Simulation summary

formula	system	functional	remark	harmonic wavenumber [cm-1]
hydroxylated α-cristobalite SiO2(101) (single silanols, 4.9 OH/nm²)	gain peak (mostly the O-H stretch of OH bonded to Hf and Si) in the infrared difference spectrum (after less before, reacting groups only, field normal to the surface, 20 cm-1 line width) of the step O-Hf(OMe)3* + H2O → O-Hf(OH)(OMe)2* + MeOH (earlier: Hf(OMe)4 monomer binds at O-H and loses OMe as MeOH), 1.6 nm² per periodic cell	r2SCAN+rVV10	such values missed their lab check in r2SCAN+rVV10; the product may have lower forms	3699